DFT results

1. Al1 La1 Pb1 S4 (P2<sub>1</sub>/m, #11), using the BaLaAlS<sub>4</sub> cell parameters: M11 calculated smallest direct gap 7.933 eV
2. ordered Ge<sub>1.5</sub>Si<sub>1.5</sub>C (Pmm2, #25), uniaxially strained by -1.2% along [001]: r²SCAN (remark: doubtful: the gap is so narrow that the bands may be crossed or inverted) calculated smallest direct gap 0.086 eV
3. Ge1 O2 S2 Sr2 (C2/m, #12): HSE12 calculated smallest direct gap 3.805 eV
4. Li6 O6 U1 (R-3m, #166), (0001) plane strained biaxially by +1%: DSH calculated smallest direct gap 6.491 eV
5. C<sub>14</sub>H<sub>12</sub>Cl<sub>6</sub>Si<sub>2</sub> (P-1, #2), at 1 gigapascals: DD-PBE0 calculated smallest direct gap 6.569 eV
6. Ga2AsPO6 (R3m): HSE calculated smallest direct gap 4.136 eV
7. Au2 F12 Sr1 (P-4m2, #115): N12-SX calculated smallest direct gap 4.146 eV
8. ordered Rb<sub>0.5</sub>Na<sub>2.5</sub>As (Immm, #71): PBE0 calculated smallest direct gap 0.909 eV
9. C<sub>2</sub>H<sub>6</sub>Cd (P2<sub>1</sub>/c, #14), at 2 gigapascals: HSE06+D3 calculated smallest direct gap 5.008 eV
10. Bi2 Ge2 S5 (P-3m1, #164): GLLB-SC calculated smallest direct gap 1.177 eV
11. Ga4Al4Se7S (P3m1), +4.5% biaxial strain in the (0001) plane, other dimensions held: HISS calculated smallest direct gap 1.372 eV
12. C4Br2F6Te (C2/c), at 6 GPa: HSE06+D3 calculated smallest direct gap 3.211 eV
13. Al2 Se3 (Pna2<sub>1</sub>, #33), uniaxially strained by -1.6% along [100]: TPSSh calculated smallest direct gap 1.935 eV [experimental value: unstrained Al2 Se3 (wurtzite, P63mc): band gap = 3.1 eV (298 K)]
14. As1 Bi1 Br2 Ca8 Te4 (C222, #21): r²SCAN calculated smallest direct gap 1.052 eV
15. Ba1 Cd2 K2 S4 (C2/m, #12): HSE calculated smallest direct gap 2.824 eV
16. BaSr3Pb4Bi4S2 (Amm2): r²SCAN (remark: doubtful: the gap is so narrow that the bands may be crossed or inverted) calculated smallest direct gap 0.158 eV